DFT results

yttrium titanium oxide (Y₃TiO₆) in R3; hybrid DFT (HSE06); formation energy -3.51 eV/atom
LaPdSb2 in P4/nmm, (100) surface, 6.7 Å film; HISS+SOC (remark: doubtful: it includes the strain energy of another functional's geometry); surface energy 0.95 J/m2
Heusler Pd₂SnTm, (110) surface plane, 4.7 Å thin film; DFT (PBEsol); spin polarisation near the Fermi level -78.28 %; largest spin moment on one atom 1.286 μB
Ge₃S₂Se₃Sn₂ in Cm, neutral germanium vacancy (next to 2 S and 4 Se), calculated in a cell of 30 atoms; DFT (LDA); theoretical gap between filled and empty levels 0.000 eV
lithium barium indium chloride (LiBaInCl₆) in P312; DFT (r2SCAN); lattice constant a 6.632 Å; lattice constant c 6.650 Å
Al₃As₄Ga₂P in Imm2, neutral gallium vacancy (next to 4 As), calculated in a cell of 30 atoms; DFT (r2SCAN); mean outward shift of the defect site's first shell of neighbours -0.095 Å; largest shift of a host atom 0.098 Å
sodium cadmium oxide (NaCd₇O₈) in P4/mmm, long dopant–dopant distance; DFT (r2SCAN); density of states within about 0.4 eV of the Fermi level 0.515 states/eV per atom; interaction energy of the pair (negative for attraction) 0.264 eV
intermetallic LuAu₄ in I4/m, (101) surface plane, 10.5 Å thin film; DFT (PBEsol); surface energy 1.51 J/m2
intermetallic Zr₅InPb₃ in P6₃/mcm, zirconium-site scandium (7-fold site), 1 in every 20 substituted; hybrid DFT (HSE06); substitution energy -0.12 eV
Hf₃S₂Se₆Zr in P1, neutral hafnium vacancy (next to 2 S and 4 Se), 36-atom supercell, referenced to the pure elements; TM (remark: doubtful: it includes the strain energy of another functional's geometry); formation energy 7.08 eV
CsVI3 in P63/mmc, neutral I vacancy, 30-atom cell; hybrid DFT (HSE06) (remark: not the ground state); mean outward shift of the defect site's first shell of neighbours 0.007 Å; largest shift of a host atom 0.188 Å
lead cadmium tin selenide (Pb₄Cd₃SnSe₈) in Pm, neutral selenium vacancy (site 5 of 8), 32-atom supercell, referenced to the pure elements; DFT (r2SCAN); formation energy 2.08 eV
B5N4P in Imm2, neutral Li interstitial, 70-atom cell; DFT (PBEsol) (remark: doubtful: the cell isn't fully relaxed); density of states within about 0.4 eV of the Fermi level 0.038 states/eV per atom
Al₂Ga₂NP₃ in Cm, (010) surface plane, 3.7 Å thin film; r²SCAN+SOC; electron affinity 3.35 eV
lanthanum silver zinc germanide (La₂AgZn₄Ge₃) in P4̄m2, neutral zinc vacancy (site 3 of 3), calculated in a cell of 30 atoms; r²SCAN+SOC; density of states within about 0.4 eV of the Fermi level 0.334 states/eV per atom
NaMgCuF6 in P312, neutral H interstitial, 27-atom cell; DFT (r2SCAN); net spin moment of the cell 5 μB; largest spin moment on one atom 1.226 μB
AsBaF in Cmcm, (110) surface plane, 8.5 Å thin film; DFT (r2SCAN) (remark: doubtful); work function 2.02 eV
manganese cobalt iridium silicide (Mn₃Co₂IrSi₆) in C2/m; DFT (r2SCAN); density 8.181 g/cm³; mean distance to the nearest neighbour 2.376 Å; lattice constant a 7.971 Å; lattice constant b 5.547 Å; lattice constant c 6.193 Å; β of the conventional cell 107.4 °
S₃SeV₃ in Cm; DFT (PBEsol); density of states within about 0.4 eV of the Fermi level 0.578 states/eV per atom; spin polarisation near the Fermi level 12.53 %; largest spin moment on one atom 1.315 μB; energy of mixing from V3Se4 and V3S4 in the C2/m structure -7.402 meV/atom
intermetallic Hf₂PdCu₂ in P4/mbm, palladium-site nickel, 1 in every 6 substituted; DFT (PBEsol); substitution energy 1.01 eV
titanium hafnium niobium carbide (TiHf₄NbC₆) in P3m1, hafnium-site vanadium (site 1 of 4), 1 in every 16 substituted; DFT (r2SCAN); substitution energy 1.78 eV
intermetallic W₃Pd in Pm3̄n; DFT (r2SCAN); volume 15.6 Å³/atom
indium hafnium selenide (In₂HfSe₃) in P2₁/m, neutral hafnium vacancy, 48-atom supercell, referenced to the pure elements; optPBE-vdW (remark: doubtful: it includes the strain energy of another functional's geometry); formation energy 4.20 eV
palladium indium antimonide (Pd₃In₂Sb), film, in (110) orientation,, about 12 Å thick, orientation given in the ordered crystal's axes, with cadmium in place of the outermost indium; DFT (r2SCAN); density of states within about 0.2 eV of the Fermi level 0.307 states/eV per atom